Computed values

crystal & space group & case & theory & remark & relaxation volume (charge +1, Fermi level at the valence band top) [Å³] & relaxation volume (charge +1, Fermi level at the conduction band bottom) [Å³] & slope of the formation energy with tensile biaxial strain in the (001) plane (charge +1, Fermi level at the valence band top) [meV/%] & slope of the formation energy with tensile strain under uniaxial stress along [100] (charge +1, Fermi level at the valence band top, minimum over orientations) [meV/%] & slope of the formation energy with tensile strain under uniaxial stress along [100] (charge +1, Fermi level at the valence band top, maximum over orientations) [meV/%] \\
\hline
β-Si3N4 & P63/m & P on Si's site next to interstitial O, in its lowest form at each charge & DD-r2SCAN & the pair may not be bound; not checked against measurements & 3.4 & 5.7 & -144 & -173 & 36 \\